First-principles data

harmonic transition-state theory on rev-vdW-DF2 predicts that MoOBr2* dissociation to MoBr2* + O* at the (321) surface of molybdenum (remark: this method missed its lab check on barriers; further bonds break past the saddle) has a log10 of the backward rate constant in site⁻¹ s⁻¹ at 300 °C and unit coverages of 5.7.
harmonic transition-state theory on rev-vdW-DF2 gives *MoO(NH)Cl3 + *H → *MoO(NH)Cl2 + *HCl over Mo/N-terminated β-phase Mo2N(001) (remark: this method missed its lab check on barriers; a lower minimum than the products' lies just after the saddle; a much lower path may exist; only an estimate, as no saddle converged) a log10 of the backward rate constant in site⁻¹ s⁻¹ at 300 °C and unit coverages of 5.9.
harmonic transition-state theory on r²SCAN+rVV10//rev-vdW-DF2 predicts that Ir(CH2CHCH2)(CO)3* dissociation to Ir(CH2CCH2)(CO)3* + H* at the (111) surface of iridium (remark: the same calculation in rev-vdW-DF2 missed its lab check on barriers; the barrier may be far too high, as the path may not begin at the reactant's lowest pose; it probably has a faster way to split) has a log10 of the backward rate constant in site⁻¹ s⁻¹ at 300 °C and unit coverages of 6.0 and a log10 of the reactive sticking probability at 300 °C of 0.0.
harmonic transition-state theory on RPBE//rev-vdW-DF2 predicts that the elementary reaction *Al(Me-amd)(C2H5)2 → *Al(Me-amd)(C2H5) + *C2H5 on RhAl(110) (Al/Rh termination) (Me-amd: N,N'-dimethylacetamidinate) has a log10 of the backward rate constant in site⁻¹ s⁻¹ at 300 °C and unit coverages of 5.2 and a log10 of the reactive sticking probability at 300 °C of -12.2.
harmonic transition-state theory on RPBE//rev-vdW-DF2 predicts that Al(CH3)Cl2* dissociation to Al(CH3)Cl* + Cl* at the (0001) surface of cobalt (remark: an earlier saddle may be higher; a reactant or product has no intact minimum; further bonds break past the saddle) has a log10 of the backward rate constant in site⁻¹ s⁻¹ at 300 °C and unit coverages of 10.9.
harmonic transition-state theory on RPBE//rev-vdW-DF2 gives the SiBr3I(a) → SiBr2I(a) + Br(a) step on the C49-TiSi2(021) slab terminated by Si (bulk cell with a < c < b) (remark: the surface itself rearranges; a bond is so stretched that an adsorbate may be little more than its pieces) a log10 of the backward rate constant in site⁻¹ s⁻¹ at 300 °C and unit coverages of 4.8.
harmonic transition-state theory on rev-vdW-DF2 predicts that Zn(C2H5)* + RuOF4* → Zn(C2H5)F* + RuOF3* on Ru(0001) (remark: this method missed its lab check on barriers) has a log10 of the backward rate constant in site⁻¹ s⁻¹ at 300 °C and unit coverages of 8.4.
harmonic transition-state theory on r²SCAN+rVV10//rev-vdW-DF2 gives the reaction Si2H6* + F* → SiH3SiH2* + HF* on Ru/Si-terminated CsCl-type RuSi(110) (remark: the same calculation in rev-vdW-DF2 missed its lab check on barriers; a bond is so stretched that an adsorbate may be little more than its pieces) a log10 of the backward rate constant in site⁻¹ s⁻¹ at 300 °C and unit coverages of 8.5.
harmonic transition-state theory on RPBE//rev-vdW-DF2 predicts that the reaction Al(CH3CH(CH2)CH3)3I* + Cu* → Al(CH3CH(CH2)CH3)2I* + Cu(CH3CH(CH2)CH3)* on Al-terminated θ-CuAl2(001) (remark: the saddle is only one stage's, and another may be higher; DFT didn't follow the whole path; the saddle is mainly another motion than the bond's breaking) has a log10 of the backward rate constant in site⁻¹ s⁻¹ at 300 °C and unit coverages of 4.0.
harmonic transition-state theory on r²SCAN+rVV10//rev-vdW-DF2 predicts that MoOBr4* → MoBr4* + O* on the Si-terminated tetragonal MoSi2(112) surface (remark: the same calculation in rev-vdW-DF2 missed its lab check on barriers; a lower path, on which other bonds change too, may exist; only an estimate, as no saddle converged) has a log10 of the backward rate constant in site⁻¹ s⁻¹ at 300 °C and unit coverages of 7.6 and a log10 of the reactive sticking probability at 300 °C of 0.0.
harmonic transition-state theory on optB88-vdW//rev-vdW-DF2 predicts that dissociation of adsorbed SiCl2I2 into adsorbed SiClI2 and an adsorbed Cl atom on Si-terminated PtSi(011) (axes b < a < c) (remark: the same calculation in rev-vdW-DF2 missed its lab check on barriers; a bond is so stretched that an adsorbate may be little more than its pieces; further bonds break past the saddle) has a log10 of the backward rate constant in site⁻¹ s⁻¹ at 300 °C and unit coverages of -5.6.
harmonic transition-state theory on rev-vdW-DF2 predicts that the decomposition of adsorbed Al(Me-amd)I2 into adsorbed Al(Me-amd)I and one iodine adatom on the Al/Ni-terminated (110) surface of NiAl (Me-amd: N,N'-dimethylacetamidinate) (remark: this method missed its lab check on barriers; an earlier saddle may be higher) has a log10 of the backward rate constant in site⁻¹ s⁻¹ at 300 °C and unit coverages of 8.4 and a log10 of the reactive sticking probability at 300 °C of 0.0.